First-principles data

Al at an Ni site in a-Zr61Ni39, average over sites | PBEsol on r2SCAN geometries (remark: not checked against measurements; a learned potential made the glass; some hops differ from the host atom's; only 2 sites gave a value; sites were chosen for an easy hop of the host's atom) | binding energy of the solute–V_Ni pair at neighbouring sites (positive = bound) -0.13 eV
Cu at an Ni site in a-Ni60Nb40, average over sites | r²SCAN (remark: not checked against measurements; a learned potential made the glass; only 2 sites gave a value; sites were chosen for an easy hop of the host's atom) | binding energy of the solute–V_Ni pair at neighbouring sites (positive = bound) 0.04 eV | activation barrier for a jump into an adjacent vacant Ni site 0.21 eV
Ir at an Ni site in a-Ni55W45, average over sites | r²SCAN (remark: not checked against measurements; a learned potential made the glass; sites were chosen for an easy hop of the host's atom) | binding energy of the solute–V_Ni pair at neighbouring sites (positive = bound) 0.09 eV | activation barrier for a jump into an adjacent vacant Ni site 0.93 eV
Cu at an Ni site in a-Ni50Ta50, average over sites | PBEsol on r2SCAN geometries (remark: not checked against measurements; a learned potential made the glass; only 2 sites gave a value; sites were chosen for an easy hop of the host's atom) | binding energy of the solute–V_Ni pair at neighbouring sites (positive = bound) -0.07 eV | activation barrier for a jump into an adjacent vacant Ni site 1.46 eV
Al on Ni's site in amorphous Ni50Ta50, mean over sites | PBEsol on r2SCAN geometries (remark: not checked against measurements; a learned potential made the glass; only 2 sites gave a value; sites were chosen for an easy hop of the host's atom) | binding energy of the solute–V_Ni pair at neighbouring sites (positive = bound) -0.11 eV | activation barrier for a jump into an adjacent vacant Ni site 1.62 eV
Ir at an Ni site in a-Ni60Nb40, average over sites | RPBE on r2SCAN geometries (remark: not checked against measurements; a learned potential made the glass; only 2 sites gave a value; sites were chosen for an easy hop of the host's atom) | binding energy of the solute–V_Ni pair at neighbouring sites (positive = bound) 0.14 eV | activation barrier for a jump into an adjacent vacant Ni site 0.36 eV
W at an Ni site in a-Ni50Ta50, average over sites | r²SCAN (remark: not checked against measurements; a learned potential made the glass; only 2 sites gave a value; sites were chosen for an easy hop of the host's atom) | binding energy of the solute–V_Ni pair at neighbouring sites (positive = bound) 0.19 eV
Mo at an Ni site in a-Ni50Ta50, average over sites | r²SCAN (remark: not checked against measurements; a learned potential made the glass; only 2 sites gave a value; sites were chosen for an easy hop of the host's atom) | binding energy of the solute–V_Ni pair at neighbouring sites (positive = bound) 0.23 eV
Rh at an Ni site in a-Ni60Nb40, average over sites | RPBE on r2SCAN geometries (remark: not checked against measurements; a learned potential made the glass; only 2 sites gave a value; sites were chosen for an easy hop of the host's atom) | binding energy of the solute–V_Ni pair at neighbouring sites (positive = bound) 0.12 eV | activation barrier for a jump into an adjacent vacant Ni site 0.23 eV
Sb at an Ni site in a-Zr61Ni39, average over sites | RPBE on r2SCAN geometries (remark: not checked against measurements; a learned potential made the glass; some hops differ from the host atom's; only 2 sites gave a value; sites were chosen for an easy hop of the host's atom) | binding energy of the solute–V_Ni pair at neighbouring sites (positive = bound) 0.14 eV
Ir at an Ni site in a-Ni50Ta50, average over sites | PBEsol on r2SCAN geometries (remark: not checked against measurements; a learned potential made the glass; only 2 sites gave a value; sites were chosen for an easy hop of the host's atom) | binding energy of the solute–V_Ni pair at neighbouring sites (positive = bound) 0.28 eV | activation barrier for a jump into an adjacent vacant Ni site 1.76 eV